DFT results

Cu2PdGeO5 [P-1] | DFT-r2SCAN | calculated E_g^dir: 0.52 eV